| Compound | Symmetry | System | Functional | Remark | Result |
|---|---|---|---|---|---|
| Mg2Si | Fm-3m, cubic | (110) biaxial strain, ε = +3% | PET-OMAD-S (machine-learned potential) | - | energy relative to the unstrained cell 13.59 meV/atom; mean in-plane stress, positive in tension 3.279 GPa |
| NaZn2GaO4 | I-42m | -1% biaxial strain in the (110) plane | PBEsol+U | - | energy relative to the unstrained cell 1.362 meV/atom; mean in-plane stress, positive in tension -1.643 GPa |
| NaBC | P63/mmc, hexagonal | (0001) biaxial strain, ε = +1.5% | DFT (LDA) | - | energy relative to the unstrained cell 7.447 meV/atom; mean in-plane stress, positive in tension 8.453 GPa |
| zinc-blende ZnS | F-43m, cubic | shear strain of +2.25% between the [110] and [001] directions | Stillinger-Weber (force field) | - | energy relative to the unstrained cell 0.750 meV/atom; shear stress 0.551 GPa |
| CrCuO2 | Cmcm, orthorhombic | +1.5% strain applied along the [100] axis | PET-OMat-S (machine-learned potential) | doubtful | energy relative to the unstrained cell 1.417 meV/atom; uniaxial stress, positive in tension 2.655 GPa |
| MoZn3O6 | R3, rhombohedral | (0001) biaxial strain, ε = -2% | DFT (r2SCAN) | - | energy relative to the unstrained cell 8.149 meV/atom; mean in-plane stress, positive in tension -6.259 GPa |
| ZrMgN2 | I41/amd, tetragonal | (001) biaxial strain, ε = -3% | PET-MAD-S 1.6 (machine-learned potential) | - | energy relative to the unstrained cell 31.14 meV/atom; mean in-plane stress, positive in tension -15.23 GPa |
| Cu2ZnSiS2Te2 | C2 | +1.5% biaxial strain in the (001) plane | PET-MAD-S 1.6 (machine-learned potential) | - | energy relative to the unstrained cell 3.129 meV/atom; mean in-plane stress, positive in tension 1.503 GPa |